Calculated properties

With r²SCAN shifted to the HSE06 gap, we obtain for Ta2Ni3Se8 (space group Pbam) a calculated onset–gap separation (E$_{onset}$ − E$_{gap}$) of 0.34 eV, a direct absorption onset at α = 10 μm⁻¹ of 1.42 eV, a direct absorption coefficient at 589 nm of 38 per μm and a photovoltaic efficiency limit of a 0.5 μm film from direct optical transitions of 21.0 %.